DFT results

Formula & System & Method & Remark & Result \\
\hline
bare Ru(0001) surface & surface Ru atom (bonded to 9 Ru, and to Cl of the adsorbate; level with the adsorbate-free surface's top heavy atom; one of 6 alike) beside reacted Cl2 (split into 2 × Cl (on Ru)), adsorbate coverage of 0.99 per nm² & PBEsol ΔSCF on r2SCAN+rVV10 geometries & other products may be lower & EB(Ru 3d5/2) (EF = 0, calibrated to one experimental line) 279.73 eV; Ru 3d5/2 BE shift from the substrate signal -0.27 eV \\
bare RuAl(110) & surface Ru atom (bonded to 6 Al and 4 Ru, and to C and Si of the adsorbate; 0.3 Å above the adsorbate-free surface's top heavy atom) beside reacted SiMe3F (split into C2H6FSi (on Ru) and CH3 (on Ru)), coverage 1.00 per nm² & PBEsol ΔSCF on r2SCAN+rVV10 geometries & its lab check passed, but had no case like this; its calibration, in a metal, may not carry over; other products may be lower & EB(Ru 3d5/2) (EF = 0, calibrated to one experimental line) 279.11 eV \\